{"compound": "Al₂Ga₂Co₃", "space_group": "R-3m", "method": "DFT (r2SCAN)", "maximum local spin magnetic moment μ_spin within a sphere [Bohr magnetons]": 0.93}
{"compound": "Zn₃CuLa₂Ge₄", "space_group": "P-4m2", "method": "DFT (r2SCAN)", "absorption cross section per particle volume (C_abs/V) for a small sphere immersed in water, 400 to 700 nm [μm²/μm³]": 12, "absorption cross section per particle volume (C_abs/V) for a small sphere immersed in water, 700 to 1350 nm [μm²/μm³]": 4.3}
{"compound": "La₆CO₅", "space_group": "C2/m", "method": "DFT (r2SCAN)", "colour parameter L*": 62, "a* (CIELAB colour)": -3, "yellowness (b*)": 29, "C* value in CIELAB color space": 29}
{"compound": "InMgCa₃", "space_group": "Cmcm", "method": "DFT (r2SCAN)", "colour parameter L*": 79, "a* (CIELAB colour)": 4, "yellowness (b*)": 8, "C* value in CIELAB color space": 8}
{"compound": "Pd₂SrAs₂", "space_group": "I4/mmm", "method": "DFT (r2SCAN)", "formation energy per atom [eV/atom]": -0.73}
{"compound": "RaCa(BO3)F", "space_group": "Cm", "method": "DFT (r2SCAN)", "calculated Eg (direct) [eV]": 4.16, "calculated Eg^SOC [eV]": 4.14}
{"compound": "YLa₂CaSb₄", "space_group": "P2/m", "method": "r²SCAN+rVV10", "NN Y–Sb separation [Å]": 3.14, "NN Ca–Sb separation [Å]": 3.18, "NN La–Sb separation [Å]": 3.22}
{"compound": "Y₄SiSe₂", "space_group": "Cmcm", "method": "r²SCAN+rVV10", "electronic DOS at the Fermi energy [per eV per atom]": 0.50}
{"compound": "SnCo", "space_group": "Pnma", "system": "119Sn Mössbauer spectrum", "method": "DFT (r2SCAN)", "δIS (Sn, rel. to CaSnO₃ or SnO₂) [mm/s]": 1.80, "quadrupole splitting (QS) at the Sn site [mm/s]": 0.83, "Vzz(Sn) [×10²¹ V/m²]": -9.56, "EFG asymmetry parameter η at the Sn site": 0.51}
{"compound": "LaCoO3", "space_group": "C2/c", "method": "r²SCAN+U", "effective electron mass at 20° to the ab-plane normal [m₀]": 0.82, "electron effective mass at 20° from the a axis [m₀]": 1.5, "electron effective mass along the b axis [m₀]": 2.4}
{"compound": "LiScPd2", "space_group": "P4/mmm", "method": "DFT (r2SCAN)", "imaginary part of the interband dielectric function at 0.5 eV": 58, "imaginary part of the interband dielectric function at 0.75 eV": 45, "imaginary part of the interband dielectric function at 1 eV": 34, "imaginary part of the interband dielectric function at 1.25 eV": 20, "imaginary part of the interband dielectric function at 1.5 eV": 15, "imaginary part of the interband dielectric function at 2 eV": 13}
{"compound": "Ca3Cd(CO3)4", "space_group": "R32", "method": "DFT (r2SCAN)", "NN C–O separation [Å]": 1.27, "NN Ca–O separation [Å]": 2.32, "NN Cd–O separation [Å]": 2.42}